## interstitial hydrogen close to the interface between Al<sub>2</sub>O<sub>3</sub> and GaN(0001), 2.0 Å from interface 2 into the amorphous Al<sub>2</sub>O<sub>3</sub> layer, N-polar GaN(000-1) in contact with a-Al<sub>2</sub>O<sub>3</sub>, +1 charge state bonded to 1 O, -1 charge state bonded to 2 Al
r2SCAN results
remark: one site in one model; its depth differs with its charge; the same calculation in HSE06 missed its lab check
Fermi level position above the GaN VBM where the stable charge state changes between +1 and -1: 1.93 eV

## H_i near the SiO<sub>2</sub>/GaN interfaces (polar faces of GaN), GaN side of interface 1 ((0001) Ga face, adjoining SiO<sub>2</sub>), distance 5.0 Å, bonded neighbors 1 N for charge +1 and 3 Ga for charge -1
HISS results
remark: one site in one model; one charge is only metastable; the same calculation in HSE06 missed its lab check
Fermi level position above the GaN VBM where the stable charge state changes between +1 and 0: 4.30 eV